Crystal & Space group & Case & Method & Remark & Result \\
\hline
4H-SiC & - & $\mathrm{Ag_{i}}$, spin-polarized, total moment 1 μB at charge state 0 and 0 μB at charge state -1, not the lowest-energy structure but a metastable one at charge state -1 & DD-r²SCAN & one charge is never the lowest (negative U) & mass-weighted lattice relaxation ΔQ between the 0 and -1 charge states 1.48 amu^½ Å; max. atomic displacement, 0/-1 0.11 angstrom \\
W & Im$\bar{3}$m & substrate-free layer, 0.67 nm thick, parallel to the (110) plane, 3-atomic-layer slab, ordered N adsorption on the top side at a coverage of 7 × 10¹⁴ atoms/cm², conduction along [1$\bar{1}$$\bar{1}$] at 300 K & DFT-r2SCAN & not checked against measurements & width-normalized ballistic conductance 7.93 G₀/nm; Sharvin conductance per unit area 0.912 ×10¹⁵ S/m²; Sharvin conductance per unit area relative to the bulk value 1.09; fraction of bulk conductivity at the same constant scattering time 0.666; ballistic conductance ratio G/G$_{clean}$ (same crystallographic direction) 0.679 \\
amorphous InGaZnO$_4$ with a low mass density of 4.75 g cm⁻³ & - & O atom (bonded to 2 In, 1 Ga and 1 Zn; 2.56 Å from the defect) at interstitial H (charge +1; as a hydroxyl; nearest metals In at 2.5 Å, In at 2.5 Å, Zn at 2.6 Å, In at 2.7 Å and In at 2.7 Å) & LAK on r²SCAN geometries & such values missed their lab check; a learned potential made the glass & ¹⁷O NMR quadrupolar coupling parameter C_Q 3.36 MHz \\
isolated neutral N–Sr atom pair & - & lowest state identified, atoms colliding head-on, vs. initial relative kinetic energy & scalar-relativistic MP2 & not checked against measurements & internuclear separation at closest approach for E = 1 eV 1.599 angstrom; internuclear separation at closest approach for E = 3 eV 1.479 angstrom; internuclear separation at closest approach for E = 10 eV 1.276 angstrom; internuclear separation at closest approach for E = 100 eV 0.837 angstrom; internuclear separation at closest approach for E = 300 eV 0.625 angstrom; internuclear separation at closest approach for E = 1000 eV 0.4112 angstrom \\
β-Si$_3$N$_4$ & - & $\mathrm{P_{N}}$, charge -1, spin 1/2, on the N site with 3 Si at a mean 1.74 Å, about C1 symmetry, nucleus: Si with 4 N at 1.72 to 1.80 Å and 1 Si at 2.45 Å, 2.45 Å from the atom with the most spin & DFT-HSE06 & this charge is never the stable one; the isotropic part lacks core polarization & ²⁹Si isotropic hyperfine coupling constant -35.6 MHz; ²⁹Si anisotropic hyperfine parameter b (with A∥ = a + 2b) -17.4 MHz \\
dried a-SiO$_2$ with strained, exposed Si atoms and 1.4 free OH groups per nm² & - & C atom (bonded to 2 H and 2 C; C-C 1.51 to 1.53 Å) of intact adsorbed BuOH, surface coverage 0.69 nm⁻² & PBEsol ΔSCF on r²SCAN+rVV10 geometries & its lab check passed, but had no case like this; one small patch, and a learned potential made the glass; the surface is metastable, as it has a lower form & carbon 1s ionisation energy referred to the adsorbate-free surface's vacuum level after calibration against a single measured line 291.47 eV \\
the gas-phase dissociative electron attachment e⁻ + FeOF2 → FeF2⁻ + O & - & - & B2GP-PLYP-D3(BJ)//ωB97X-D3(BJ) & not checked against measurements; the double hybrid and the other functionals disagree; spin-contaminated; an electronic state is unsure & thermodynamic threshold energy at 0 K -0.35 eV \\
intermediate in the aqueous cleavage of the Si-Cl bond of Si(OSiH3)(OH)2-Cl (a cluster model of SiO2 with leftover Cl) by F⁻ & - & 3 further explicit waters, etchant at 1 mol/L, associative path; at this point: adduct & B3LYP-D4/C-PCM & - & distance between the central Si and the leaving Cl 2.381 angstrom; new Si–F bond length 1.711 angstrom; bond angle between the newly attached and departing groups 177 ° \\